Simulation summary

formula; symmetry; method; result; lab value
Ge3Nb5; P4mm, No. 99; r2SCAN meta-GGA; "density ρ 8.29 g/cm3; energy above the convex hull of competing phases 272 meV/atom; cohesive energy 5.76 eV atom⁻¹; DOS at E_F 0.52 per eV per atom"; Ge3Nb5 (W5Si3 type, I4/mcm): density = 8.55 g/cm³ (X-ray density)
HfMgO4Zn; P4_122, No. 91; r2SCAN+rVV10; theoretical band gap E_g 4.1 eV; -
Ni4SnZr; F-43m, No. 216; r2SCAN meta-GGA; formation enthalpy -0.4 eV atom⁻¹; -
InNbMoO7; P21/m; r2SCAN+rVV10; mean atomic volume 12 Å3/atom; -